WPCl (space group P-6m2, No. 187) (at 1 GPa) was studied in PBE+D3(BJ), where its change in volume equals -1.513 %. Within DFT (PBE), TiNbC2 (space group P4/mmm, No. 123) (at 3 GPa) is found to have a change in volume of -1.053 %. Within DFT (PBEsol), ordered PbS0.5Se0.5 (space group R-3m, No. 166) (at 4.5 GPa) is found to have a change in volume of -6.665 %. Within DFT (PBEsol), Sr2TiN2Br2 (space group I4/mmm, No. 139) (at 20 GPa) is found to have a change in volume of -19.26 %. Within DFT (PBE), Gd2MnAlO6 (space group R-3, No. 148) (at 8 GPa) is found to have a change in volume of -4.081 %. Within DFT (PBEsol), L10 CoPt (space group P4/mmm) (at 1.5 GPa) is found to have a change in volume of -0.574 %. Within DFT (PBE), CaZrIr6Si4 (space group P6/mmm, No. 191) (at 9 GPa) is found to have a change in volume of -3.921 %. Within DFT (PBE), FePt2Ni (space group P4/mmm) (at 1.5 GPa) is found to have a change in volume of -0.694 %. ordered W0.75Mo0.25S2 (space group P-6m2, No. 187) (at 1.5 GPa) was studied in PBE+D3(BJ), where its change in volume equals -2.526 %. Within DFT (PBEsol), tetragonal rutile tin dioxide (at 4 GPa) is found to have a change in volume of -2.007 %. Within DFT (PBEsol), Li2Mg2CO (space group R3m, No. 160) (at 4.5 GPa) is found to have a change in volume of -5.127 %. Within DFT (PBEsol), Ni3AgCuIn (space group P-6m2, No. 187) (at 5 GPa) is found to have a change in volume of -2.917 %.